Calculated properties

Formula; Space group; System; Functional; Remark; Result
nickel monoaluminide (NiAl); Pm-3m; Br interstitial migration, Br adjacent to 2 Ni and 3 Al at the highest saddle of the three-dimensional diffusion path, with host Al shifted out of lattice positions; r²SCAN; rough, from a coarse k-mesh; relaxation volume ΔV_rel 32.6 Å³
fluorine-on-oxygen substitutional defect in amorphous indium-gallium-zinc oxide (In:Ga:Zn molar ratio of 3:1:1); -; threefold O site in the pristine host, with Zn at 1.91 Å and In at 2.02 and 2.03 Å; HSE06; "a learned potential made the glass; not checked against measurements; one site in one model; the ion has left its site, so it's more like an interstitial near a neutral vacancy; includes a lasting rearrangement of the glass"; (1+/1-) defect level below the bottom of the conduction band -1.16 eV
HfO2 in the antipolar Pbca structure, dual-substituted on the cation sublattice with 3.12% Sc and 3.12% Nb; -; σ = 0, single SQS configuration, Hf30ScNbO64; PBEsol; not checked against measurements; "minimum pseudocubic lattice parameter 4.985 angstrom; intermediate edge length of the pseudocubic cell 5.042 angstrom; maximum pseudocubic lattice parameter 5.213 angstrom"
Al(dmap) adsorbed on Cu(111); -; dmap: 1-dimethylamino-2-propoxide; rev-vdW-DF2; -; "Bader charge on the adsorbate (net) 0.93 e; adsorption-induced work function change at a coverage of one adsorbate per 0.9 nm² -1.77 eV; highest harmonic wavenumber of the adsorbate 3030 cm⁻¹"
amorphous 5:1:3 indium-gallium-zinc oxide; -; O atom (bonded to 2 In and 2 Zn at 2.04 to 2.17 Å), melt-quench model no. 2, without defects; r2SCAN with semicore states; "such values missed their lab check; a learned potential made the glass"; ¹⁷O quadrupole coupling C_Q (eQV_zz/h) 2.51 MHz
2-atom Mo cluster adsorbed on Cl-passivated Si(100)-2×1, one Cl bonded to every dimer atom; -; putative ground state, reactive adsorption included; r2SCAN+rVV10; "this method missed its lab check; an atom lies within the surface; may include a change of the surface itself; includes the cost of raising sunken adatoms to the surface; it reacts with the surface, and a lower structure may well be missing"; binding energy per atom relative to isolated adatoms (positive = bound) 0.90 eV
gaseous ZnH(SiH3)⁺; -; doublet, cation of: hydrido(silyl)zinc; ωB97X-D3(BJ); -; "energy of zero-point vibrations 0.776 eV; smallest harmonic wavenumber 195 cm⁻¹; highest normal-mode frequency (harmonic) 2327 cm⁻¹"
wurtzite AlN co-doped with Zn (4.17% of cation sites) and Si (4.17% of cation sites); -; σ = 0, single SQS configuration, Al44Zn2Si2N48; LDA; -; longitudinal wave velocity along the c axis at constant electric displacement 10.80 km s⁻¹
Al0.5Ga0.5N coherently strained to GaN(0001); -; interface 1: Al0.5Ga0.5N/GaN(0001), Ga-face GaN; HSE06; "the alloy is an ordered stand-in; this method missed its lab check"; valence band offset (VBM of GaN less that of Al0.5Ga0.5N) 0.36 eV
aqueous cleavage of the Sn-O bond of Sn(CH3)(OH)2-OSn(OH)2CH3 (a cluster model of a tin-oxo resist) by HF2⁻; -; microsolvated by 3 extra waters, 1 mol/L etchant, metal binds the entering ligand first; ωB97M-V/C-PCM//B3LYP-D4; "this method missed its lab check; includes the metal's uptake of water; the metal may hold too few waters; forms with a further bridge, which can be much lower, were left out"; "Gibbs free energy of the fourth transition state (Sn-O bond cleavage) relative to the separated reactants at 25 °C -30.6 kJ/mol; ΔG of the product complex vs. separated reactants (25 °C) -51.8 kJ/mol"
dissociative electron ionisation of an isolated CF3CN molecule into CF2CN⁺, atomic fluorine and 2 outgoing electrons; -; parent molecule: trifluoroacetonitrile; ωB97M-V//ωB97X-D3(BJ); -; thermodynamic threshold (T = 0 K) 14.46 eV
pseudomorphic Ni overlayer on Mo(100); -; -; rev-vdW-DF2; "the same calculation in r2SCAN+rVV10 missed its lab check on wetting; the program warned about an electronic state"; average energy per atom to desorb the whole first monolayer as free atoms 5.31 eV
GeAsSe; Pnna; P in an interstitial position (P(i)); r2SCAN+rVV10 with HSE06 band edges; "a lower state may be missing; such peaks were too low in GaN"; photoluminescence peak energy for radiative recombination of a conduction-band electron with the defect in charge state 0 0.96 eV
gaseous PF2; -; name: phosphorus difluoride; binary-encounter-Bethe (BEB) theory on Hartree-Fock orbitals with an ωB97M-V threshold; not checked against measurements; "peak total electron-impact ionisation cross-section 4.70 Å²; electron energy at the ionization cross section maximum 96 eV"
gas-phase dissociation TiCl3(OtBu)⁻ → TiCl3 + OtBu⁻; -; -; ωB97M-V//ωB97X-D3(BJ); not checked against measurements; D(0 K) 4.63 eV
gas-phase reaction e + WH2F → WH2⁺ + F + 2e with rearrangement of the fragment ion; -; -; r2SCAN-D4//ωB97X-D3(BJ); not checked against measurements; thermodynamic threshold (T = 0 K) 14.28 eV